Computed values

[r2SCAN + SOC] Rb2MgBr4 in P21/m: spin-orbit-induced spin splitting in the valence band = 0.00 meV, spin-splitting parameter α of the valence band = 0.00 eV Å, spin splitting of the conduction band = 0.00 meV, spin-splitting coefficient α_CB = 0.00 eV Å
[r2SCAN + SOC] AgGa(IO3)4 in P-1: spin-orbit-induced spin splitting in the valence band = 0.00 meV, spin-splitting parameter α of the valence band = 0.00 eV Å, spin splitting of the conduction band = 0.00 meV, spin-splitting coefficient α_CB = 0.00 eV Å